First-principles data

1. thermal atomic layer deposition of Ir on Ir(111) using IrCl₃, O₂ and CH₃OH, pulsed in that order, doses: 10 Pa for 2 s then 100 Pa for 10 s then 100 Pa for 10 s, with 5 s purges: a mean-field microkinetic model on rev-vdW-DF2 (worse than guessing on published processes) (remark: this model missed its lab check; no growth of Ir, with solid IrO2 favoured; that may be false, as this functional puts deposition too far uphill; growth may be false, as a reactant would probably just condense) net Ir growth per cycle at 100 °C 0.00 atoms/nm², net Ir growth per cycle at 200 °C 0.00 atoms/nm²